First-principles data

[r2SCAN] Cr3AlC2 [P6_3/mmc, hexagonal]: magnetic polarization J = 0.42 T, electron spin polarisation at ε_F = -8 %
[r2SCAN] NbCo4Ga [F-43m, cubic]: magnetic polarization J = 0.94 T, electron spin polarisation at ε_F = -82 %
[r2SCAN] CoPt3 [I4/mmm, tetragonal]: magnetic polarization J = 0.63 T, electron spin polarisation at ε_F = -35 % [lab value: CoPt3 (Pm-3m): saturation magnetisation = 0.377 T]
[r2SCAN] NbFeP2 [Pnma]: magnetic polarization J = 0.38 T, electron spin polarisation at ε_F = -37 %
[r²SCAN+U] PbCoTc2O8 [C2/m, monoclinic]: magnetic polarization J = 0.062 T, electron spin polarisation at ε_F = -100 %
[r2SCAN] SrAmO4 [Pbcm]: magnetic polarization J = 0.40 T
[r2SCAN] La4CoAg [C2/c, monoclinic]: magnetic polarization J = 0.045 T, electron spin polarisation at ε_F = 1 %
[r2SCAN] Ti6BTe2 [P-62m, hexagonal]: magnetic polarization J = 0.090 T, electron spin polarisation at ε_F = 58 %
[r2SCAN] NbMn2Ni9 [P4/mmm, tetragonal]: magnetic polarization J = 0.95 T, electron spin polarisation at ε_F = -18 %
[r²SCAN+U] Li4Ni3SnO8 [C2/m]: magnetic polarization J = 0.32 T
[r2SCAN] CuAu2F8 [P2_1/c, monoclinic]: magnetic polarization J = 0.077 T
[r2SCAN] RbLiGaF6 [Imma, orthorhombic]: magnetic polarization J = 0.093 T, electron spin polarisation at ε_F = -100 %